crystal, symmetry, case, method, remark, result
gallium arsenide (GaAs), -, "arsenic–gallium divacancy (VAs–VGa), charge state 0", r2SCAN meta-GGA, "such values missed their lab check, which had only other elements; one k-point can split like atoms by about 0.3 eV", "initial-state Ga 2p BE shift vs. the perfect crystal (avg. of 3 atoms, 3.6 Å from defect center) 0.73 eV; initial-state Ga 2p BE shift vs. the perfect crystal (avg. of 6 atoms, 4.1 Å from defect center) -0.22 eV; initial-state Ga 2p BE shift vs. the perfect crystal (avg. of 3 atoms, 4.9 Å from defect center) -0.30 eV"
gallium nitride (GaN), -, "sulfur replacing nitrogen (SN), charge state +1", r2SCAN meta-GGA, "such values missed their lab check, which had only other elements", "initial-state Ga 2p BE shift vs. the perfect crystal (avg. of 4 atoms, 2.3 Å from defect center) 0.84 eV; initial-state shift in Ga 2p core-electron binding energy (ΔCEBE) from its perfect-crystal value, for a single atom 3.2 Å from the defect center 0.49 eV"
beta-Ga2O3, C2/m, "Ti on Ga's site, charge +1, on the Ga site with 6 O at 1.94 to 2.08 Å", r2SCAN meta-GGA, "such values missed their lab check, which had only other elements", "initial-state Ga 2p BE shift vs. the perfect crystal (avg. of 2 atoms, 3.1 Å from defect center) 0.51 eV; initial-state Ga 2p BE shift vs. the perfect crystal (avg. of 2 atoms, 3.2 Å from defect center) 0.37 eV; initial-state ΔEB(Ga 2p), defective minus perfect crystal, for a single atom 3.3 Å from the defect centre (lower signed value of 2 site types there) 0.34 eV; average initial-state Ga 2p core-level shift (CLS, binding-energy scale) from pristine bulk for 2 atoms in the shell 3.3 Å from the defect center, higher in value of the shell's 2 environments 0.53 eV; initial-state shift in Ga 2p core-electron binding energy (ΔCEBE) from its perfect-crystal value, for a single atom 3.4 Å from the defect center 0.46 eV"
IGZO (InGaZnO4), P2/m, "fluorine interstitial next to the fluorine interstitial (F_{i}–F_{i}), Ga/Zn row ordering, q = 0, O site with 2 Ga neighbors at 1.89–1.90 Å and 2 Zn neighbors at 1.99–2.34 Å", r2SCAN meta-GGA, "such values missed their lab check, which had only other elements", "initial-state ΔEB(Ga 2p), defective minus perfect crystal, for a single atom 2.1 Å from the defect centre (lower signed value of 2 site types there) -0.16 eV; initial-state Ga 2p core-level shift (CLS, binding-energy scale) from pristine bulk for one atom in the shell 2.1 Å from the defect center, higher in value of the shell's 2 site classes 0.15 eV; initial-state shift in Zn 2p core-electron binding energy (ΔCEBE) from its perfect-crystal value, for a single atom 2.3 Å from the defect center 0.22 eV; initial-state shift in Zn 2p core-electron binding energy (ΔCEBE) from its perfect-crystal value, for a single atom 2.6 Å from the defect center 0.17 eV; initial-state shift in In 3d core-electron binding energy (ΔCEBE) from its perfect-crystal value, for a single atom 3.4 Å from the defect center 0.20 eV; initial-state shift in Zn 2p core-electron binding energy (ΔCEBE) from its perfect-crystal value, for a single atom 3.5 Å from the defect center -0.08 eV"